Computed values

Crystal; Space group; System; Method; Remark; Result; experimental value
hexagonal LiC12; P6/mmm; -; PET-OMat-S (machine-learned potential); doubtful: it includes the strain energy of another functional's geometry; formation energy -0.14 eV per atom; -
tetragonal Sc2AsPO8; I-4m2; -; DFT-LDA; -; "computed widest DOS gap near the Fermi level EF 4.076 eV; computed energy gap between occupied and unoccupied states 4.076 eV"; -
orthorhombic ZrTi4N5(001); Immm; 15.3 Å slab; GGA-PBE; -; E_vac − EF 3.01 eV; -
CaLa5; C2/m; (010) surface, 5.6 Å film; GGA-PBEsol; -; surface formation energy 1.06 J/m²; -
orthorhombic BaCaZr2O6(100); Imm2; 5.9 Å slab; rigid-ion Morse (force field); doubtful: the cells may differ in a second way, such as a distortion that only some of them made, so their differences needn't come from the stated change; surface formation energy 1.76 J/m²; -
trigonal AlSb (aluminum antimonide); P3m1; neutral V_Sb, 36-atom simulation cell, -0.75% equibiaxial strain parallel to (0001); HSEsol; -; maximum site-projected spin moment 0.137 Bohr magnetons; -
D022 CrNi3(100); -; 3.5 Å slab; GGA-PBEsol; not the ground state; surface formation energy 2.85 J/m²; -
orthorhombic LiH2N; Fddd; Si_N, 25% Si doping; HSE; doubtful; computed widest DOS gap near the Fermi level EF 1.560 eV; -
orthorhombic Hf3ZnN; Cmcm; O_N, 1/6 substitution; r²SCAN; -; ΔE_sub -1.32 eV; -
rhombohedral Al5AsSb4(11-20); R3m; 8.6 Å slab; GGA-PBEsol; -; ionization potential (IP) 4.97 eV; -
hexagonal germanium dioxide(0001); -; 7.6 Å slab; PBE0@PBE; -; computed lowest direct band-gap energy E_dir 5.387 eV; bulk GeO2 (hexagonal, quartz type, P3121): band gap = 6.6 eV
orthorhombic YScInN3; Imm2; -; GGA-PBE; -; formation energy -1.07 eV per atom; -